r2SCAN+rVV10 gives one Ag adatom on free-standing monolayer 1H-MoS2 with one Mo replaced by Nb (where it lands) a Bader charge of Ag of 0.57 e, a Hirshfeld spin population of Ag, N↑ − N↓ of 0.00 μB, a spin moment of the whole cell (N↑ − N↓) of 0 μB, a minimum Ag–S distance of 2.54 Å and a minimum Ag–Nb distance of 3.23 Å.
DFT-PBEsol gives ZrO2:Ge (Pca2₁, Ge on 6.25% of cation sites) ((001) film at +1% biaxial strain, one quasi-random Zr30Ge2O64 cell) (remark: not checked against measurements) a unit-cell dimension a of 5.332 Å, a lattice constant b of 5.083 Å and a lattice constant c of 5.028 Å.
transition-state theory on r2SCAN+rVV10 (no better than guessing on published processes) predicts that the initial uptake of tricarbonyl(trimethylenemethane)ruthenium after the inhibitor C6H6 (100 Pa; a layer with a one-molecule gap in each cell wherever it stays) on clean Ru(0001) vs. SiOCH modelled as methylated a-SiO2 with 2.8 Si-CH3/nm² and 1.4 OH/nm² (precursor at 10 Pa) (remark: this method missed its lab check on sticking probabilities; first steps on ideal surfaces, not a film's selectivity; one patch of a glass that a learned potential made; the slab may have a lower form; this approach missed its lab check on selectivity; uptake on Ru(0001) may be too high; uptake on SiOCH may be too low) has a log10 of the Ru(0001)/SiOCH uptake rate ratio at 150 °C of 11.0.
r2SCAN with semicore states gives an O atom (bonded to 1 In and 3 Zn at 1.92 to 2.25 Å) (the lower in coupling of 2 such) in amorphous oxide of In and Zn in the atomic ratio 1:5 (defect-free, quenched sample 1) (remark: such values missed their lab check; a learned potential made the glass) a ¹⁷O quadrupole coupling C_Q (eQV_zz/h) of -2.62 MHz.
r2SCAN+rVV10//rev-vdW-DF2 gives Al(N(CH3)2)2Cp adsorbed on Al-terminated Al3Ti(110) (remark: the same calculation in rev-vdW-DF2 missed its lab check) a formation energy E_f with respect to Al(N(CH3)2)2Cp(g) of -2.84 eV and an energy of formation from Al(s), CH4(g), NH3(g) and H2(g) of 7.61 eV.
DFT-r2SCAN predicts that an In atom (neighbours O at 2.15, 2.17, 2.18, 2.20, 2.22 and 2.25 Å; nearest metal Zn at 2.98 Å; 4.58 Å from the defect) at interstitial H (charge 0; as H on metal; nearest metals Zn at 1.8 Å, Ga at 2.6 Å, Zn at 2.8 Å, In at 2.8 Å and In at 3.1 Å) in a-InGaZnO (In:Ga:Zn = 4:2:3) (remark: a learned potential made the glass; the structure isn't a minimum in HSE06; this method's Ga and In couplings were 30 to 70% too small in two measured radicals; the isotropic part lacks core polarization; this form is never the stable one in HSE06) has an isotropic hyperfine parameter a for In-115 of 63.9 MHz, a principal hyperfine parameter A_ii of ¹¹⁵In (smallest in magnitude) of 58.5 MHz, an A_mid(¹¹⁵In) (hyperfine principal value of intermediate magnitude) of 59.1 MHz and a ¹¹⁵In hyperfine coupling tensor principal component (largest in magnitude) of 74.2 MHz.
HSE06 + transition-state theory with r2SCAN prefactors predicts that hydrogen interstitial (H_i) in amorphous Ga-Zn oxide with Ga:Zn = 1:5 (150-atom sample no. 1) (remark: a learned potential made the glass; the activation energy is too high, to judge by measurements) has a log₁₀(D / cm² s⁻¹) at 100 °C for E_F = E_CBM, including trapping at q = -1 of -19.8, a log₁₀(D / cm² s⁻¹) at 200 °C for E_F = E_CBM, including trapping at q = -1 of -15.7, a log₁₀(D / cm² s⁻¹) at 300 °C for E_F = E_CBM, including trapping at q = -1 of -13.1 and a log₁₀(D / cm² s⁻¹) at 400 °C for E_F = E_CBM, including trapping at q = -1 of -11.2.
LDA on rescaled PBEsol geometries gives the [001] step on the (110) surface of W (tungsten) (space group Im-3m) (unreconstructed, one layer high, from the vicinal (310) surface with terraces 4.5 Å wide) (remark: the same calculation in r2SCAN+rVV10 missed its lab check) a step formation energy E_step per unit cell along the step of 904 meV and a ledge energy per unit length of 287.9 meV/Å.
B2GP-PLYP-D3(BJ)//ωB97X-D3(BJ) predicts that the gas-phase dissociative ionization e⁻ + Hf(NMe2)3(NEtMe) → Hf(NMe2)2(NEtMe) + NMe2⁺ + 2 e⁻ (remark: not checked against measurements; a ground state's spin is unsure; the ion is taken intact, though it has a lower isomer) has a reaction threshold energy from thermochemistry at 0 K of 13.03 eV.
r2SCAN+rVV10 gives wurtzite AlN with 8.33% Lu on the cation sublattice ((0001) film at +1% biaxial strain, one quasi-random Al44Lu4N48 cell) (remark: not checked against measurements) a piezoelectrically stiffened longitudinal sound velocity along the c axis of 9.25 km s⁻¹.
B2GP-PLYP-D3(BJ)//ωB97X-D3(BJ) predicts that the gas-phase dissociation RhCp(CO)(SMe2) → Rh(CO)(SMe2) + Cp (remark: not checked against measurements) has a bond strength (BDE, 0 K) of 3.65 eV.
DFT-HSE06 gives Ge2 Ir3 La1 (space group P6/mmm) (r2SCAN structure) a Sharvin conductance per unit area through the (0001) plane of 0.661 ×10¹⁵ S/m², a Sharvin conductance per unit area through the (10-10) plane of 0.238 ×10¹⁵ S/m², a Sharvin conductance per unit area through the (11-20) plane of 0.238 ×10¹⁵ S/m² and a Sharvin conductance per unit area through the (10-11) plane of 0.558 ×10¹⁵ S/m².